Formula  Space group  System  Theory  Phonon contribution to the basal-plane electrical resistivity at 300 K [micro-ohm cm]  Phonon-limited electrical resistivity ρ_c at 300 K [micro-ohm cm]  Electron-phonon coupling constant λ  Mean free path of electrons at 300 K [nm]
tetragonal YRuIn5  P4/mmm  -  r2SCAN meta-GGA  18.32  21.40  0.306  9.478
rhombohedral BaPdZn2  R3m  -  r2SCAN meta-GGA  23.98  69.09  0.627  4.838
tetragonal V2NiCu  P4/mmm  -  r2SCAN meta-GGA  17.29  22.69  0.484  4.492
rhombohedral Ca2MgAl3  R-3m  -  r2SCAN meta-GGA  11.14  17.23  0.382  9.652
hexagonal Ru3Ni  P-6m2  -  r2SCAN meta-GGA  10.12  13.86  0.376  6.126
tetragonal ordered W0.375Mo0.625  P-4m2  -  r2SCAN meta-GGA  6.798  6.775  0.331  13.36
ZrNiCuAl  P-3m1  -  r2SCAN meta-GGA  23.54  55.77  0.288  6.155
tetragonal Y2SiSe  P4/mmm  lattice parameters set to Sc2SiSe values  r2SCAN meta-GGA  12.50  11.54  0.126  26.87
tetragonal LaIrSiC  P4/nmm  -  r2SCAN meta-GGA  30.91  20.01  0.168  20.77
CaHf2Ir2  I4/mmm  -  r2SCAN meta-GGA  34.33  22.74  0.345  6.639
TaNi  P4/nmm  on the lattice of TaPd  DFT (PBEsol)  20.78  36.84  0.419  5.365
tetragonal TiRhZn  P4mm  -  r2SCAN meta-GGA  39.08  315.8  0.392  7.508